Calculated properties

Crystal, Functional, Remark, Result
F-43m ZnS(110) on R-3 ZnSnF6(01-12), r²SCAN+rVV10, -, work of separation 0.575 J/m²; shortest interatomic distance across the interface 2.05 Å; interface dipole -1.25 eV
NaNbO3/NaSbO3 on Ba0.5Sr0.5TiO3(001), a dielectric-dependent hybrid with spin–orbit coupling, this method failed a lab check: barrier for electrons, conduction band step from NaNbO3 to NaSbO3 -0.916 eV
hexagonal LaBr3(10-10)/hexagonal PrBr3(10-10) interface, r²SCAN+rVV10, -, work of separation 0.438 J/m²; shortest interatomic distance across the interface 3.17 Å; interface dipole -0.0681 eV
tetragonal SnF4(001)/cubic CdTe(100) heterostructure, r²SCAN+rVV10 with HSE06 band edges, -, valence band step from CdTe to SnF4 -5.61 eV; conduction band step from CdTe to SnF4 -1.35 eV
tetragonal BiOCl(001)/rhombohedral MoS2(0001) heterostructure, r²SCAN+rVV10 with HSE06 band edges, -, valence band step from MoS2 to BiOCl -2.54 eV; conduction band step from MoS2 to BiOCl -0.592 eV
Ti/amorphous HfO2 interface, r2SCAN, a learned potential made the glass; this method failed a lab check: effective work function on HfO₂, effective work function 3.54 eV
monoclinic SrNb2O6(101)/trigonal BaZnO2(10-10) heterostructure, r²SCAN+rVV10 with HSE06 band edges, -, valence band step from BaZnO2 to SrNb2O6 -1.13 eV; conduction band step from BaZnO2 to SrNb2O6 -0.604 eV
cubic MgAu(110)/hexagonal AlN(10-10) interface, r²SCAN+rVV10, this method failed a lab check: work of separation, work of separation 1.57 J/m²